## Li2Ga2Se3Te [C2]
r2SCAN meta-GGA results
CBM effective mass: 0.28 m₀

## cubic IrKCs2H6 [Fm-3m, #225]
vdW-DF2 results
CBM effective mass: 0.72 m₀

## tetragonal Bi3O4Br [P4/mmm, #123]
GGA-PBEsol results
CBM effective mass: 0.25 m₀

## rhombohedral CdPb4S4Se [R3m, #160]
r2SCAN meta-GGA results
remark: doubtful
CBM effective mass: 0.19 m₀

## AgAu2TeSe3Br [Cm]
SCAN results
remark: doubtful
CBM effective mass: 0.25 m₀

## triclinic Al4SeS3H4 [P1, #1]
r²SCAN+D3(BJ) results
remark: doubtful
CBM effective mass: 0.78 m₀

## tetragonal CdK2GeTe4 [I-4, #82]
rev-vdW-DF2 results
CBM effective mass: 2.32 m₀

## Au2TiF6 [P-31m]
TASK results
CBM effective mass: 0.89 m₀

## monoclinic PdTlKClBr3 [Pm, #6]
r2SCAN meta-GGA results
CBM effective mass: 0.83 m₀

## hexagonal Ga2BaO4 [P6322, #182]
r2SCAN meta-GGA results
CBM effective mass: 0.38 m₀

## AlBNAs [Amm2]
r²SCAN+D3(BJ) results
CBM effective mass: 0.52 m₀

## hexagonal Al3PAs2 [P63mc, #186]
r2SCAN meta-GGA results
CBM effective mass: 0.35 m₀

## CaFeOTe [P21/m]
GGA-PBEsol results
remark: doubtful
CBM effective mass: 2.29 m₀

## monoclinic ordered SrLaAgSe0.5S2.5 [Cm, #8]
GGA-PBEsol results
CBM effective mass: 0.45 m₀

## rhombohedral ordered RbBa0.5Sr0.5I3 [R3, #146]
SCAN+rVV10 results
CBM effective mass: 0.36 m₀

## Na3LiCl4 [Imm2]
HSE06 hybrid DFT results
CBM effective mass: 0.48 m₀

## Zn2Cl3Br [Pmm2]
HSE06+D3(BJ) results
CBM effective mass: 0.35 m₀

## PbCdSSe [R3m]
DFT-LDA results
CBM effective mass: 0.20 m₀

## InGa2Al2As5 [Imm2]
DFT-LDA results
CBM effective mass: 0.04 m₀

## orthorhombic ordered In0.75Ga0.25Sb0.25As0.75 [Amm2, #38]
HSE06 hybrid DFT results
CBM effective mass: 0.02 m₀

## tetragonal ordered Cs0.5Rb0.5KS [P4mm, #99]
GGA-PBEsol results
CBM effective mass: 0.31 m₀

## cubic CaSrGe [F-43m, #216]
GGA-PBEsol results
CBM effective mass: 0.46 m₀

## trigonal ordered Hg0.25Zn0.75Se0.75Te0.25 [P3m1, #156]
HSE06 hybrid DFT results
remark: doubtful: the gap is so narrow that the bands may be inverted
CBM effective mass: 0.07 m₀

## Sr3Lu2O5Te [P4/mmm]
GGA-PBEsol results
CBM effective mass: 0.34 m₀

## CaBi2TiO6 [R3]
GGA-PBEsol results
CBM effective mass: 1.45 m₀

## rhombohedral BiTlLi2Br6 [R-3, #148]
GGA-PBEsol results
remark: doubtful
CBM effective mass: 0.52 m₀

## triclinic AlScMnS2Se2 [P1, #1]
r2SCAN meta-GGA results
CBM effective mass: 1.43 m₀

## SrPbS2O8 [P-3m1]
r²SCAN+rVV10 results
remark: doubtful
CBM effective mass: 1.60 m₀

## hexagonal IrRbTe2 [P63/mmc, #194]
SCAN results
CBM effective mass: 0.25 m₀

## tetragonal AlHg2AgS4 [I-42m, #121]
r²SCAN+D4 results
CBM effective mass: 0.14 m₀

## tetragonal Na2KSbO4 [I-42m, #121]
GGA-PBEsol results
CBM effective mass: 0.45 m₀

## tetragonal Zr2N2O [I4/mmm, #139]
TASK results
remark: doubtful
CBM effective mass: 0.38 m₀